Computed values

1. HfO2 (Pca21), Sr on Hf's site next to interstitial H, charge -1, C1 symmetry, local vibrational mode: the 2nd highest of 3, a bend or wag of H across its bond to O: RPBE at r2SCAN's lattice (remark: the structure may be metastable in r2SCAN) harmonic frequency ω 953 cm⁻¹
2. α-alumina, defect pair of a C-on-Al substitution and a C-on-Al substitution, charge -2, Ci symmetry, local vibrational mode: the 5th highest of 5: r2SCAN (remark: its lab check passed, but had no case like this) harmonic frequency ω 1019 cm⁻¹, wavenumber ν̃ in the harmonic approximation with both defect C atoms labelled with C-13 instead of C-12 1008 cm⁻¹
3. 2H-tungsten diselenide (P6$_3$/mmc, #194), defect pair of a Re-on-W substitution and a N-on-Se substitution, 2H polytype, at the measured lattice, charge 0, Cs symmetry, local vibrational mode: the highest of 4: RPBE harmonic frequency ω 557 cm⁻¹
4. wurtzite AlN (P63mc), B on Al's site next to Sc on Al's site, charge +1, Cs symmetry, local vibrational mode: the highest of 2, mainly a stretch of N-B: PBEsol at r2SCAN's lattice harmonic frequency ω 1041 cm⁻¹
5. rhombohedral lanthanum aluminate (R$\bar{3}$c, #167), defect pair of a N-on-O substitution and a N-on-O substitution, charge +1, C1 symmetry, local vibrational mode: the only one found about its light atoms, mainly a stretch of N-N: HSE06 at r2SCAN's lattice (remark: its lab check passed, but had no case like this) harmonic frequency ω 1107 cm⁻¹
6. wurtzite beryllium oxide, defect pair of a H interstitial and an O monovacancy, charge +1, C3v symmetry, local vibrational mode: the highest of 2, 2-fold degenerate: r2SCAN (remark: the H fills the vacancy; may lie within the host's longitudinal optical band) harmonic frequency ω 1154 cm⁻¹
7. monoclinic zirconia (P2$_1$/c, #14), defect pair of a Ca-on-Zr substitution and a C-on-O substitution, charge +4, at a 3-fold site of O, C1 symmetry, local vibrational mode: the highest of 4: r2SCAN (remark: its lab check passed, but had no case like this) harmonic frequency ω 1540 cm⁻¹, harmonic vibrational wavenumber after ¹²C → ¹³C isotopic substitution of the defect's C 1497 cm⁻¹, harmonic wavenumber after ¹⁶O → ¹⁸O isotopic substitution of one oxygen atom 1.27 Å from the defect's carbon 1523 cm⁻¹
8. hydroxylated (101) face of α-cristobalite SiO$_2$ with 4.9 OH nm⁻² present as single silanols, band of the Si-O stretch of OH bonded to Si (mixed with the motion of the slab's own bonds; the higher in wavenumber of 2 such; one mode per cell) at the reacting site after the step O-HfCl3* + iPrOH → O-HfCl2(OiPr)* + HCl (earlier: HfCl4 binds at O-H and loses Cl as HCl), 1.6 nm² surface cell: r2SCAN+rVV10 (remark: such values missed their lab check in r2SCAN+rVV10; the product may have lower forms) harmonic frequency ω 980 cm⁻¹, harmonic frequency ω of the deuterated analog (D for H) 957 cm⁻¹